Computed values

Sc3In2GaN6 in C2/m by PET-OMat-S (machine-learned potential) => volume per atom 11.8 Å³/atom